DFT results

At the HSE06 level, interstitial H near the GeO2/Ge(001) interface (distance to interface 1 = 0.8 Å, in a-GeO2, CN(O) = 1 at q = +1, CN(O) = 1 at q = -1) (remark: one site in one model; includes a wider rearrangement of the stack; the H stays a proton, with its electrons on the stack's own atoms; this method missed its lab check) shows a transition level above valence band of Ge (+1/-1) of 0.62 eV, a transition level below conduction band of Ge (+1/-1) of 0.05 eV, a transition level above valence band of amorphous GeO2 (+1/-1) of 4.15 eV and a transition level below conduction band of amorphous GeO2 (+1/-1) of 1.04 eV.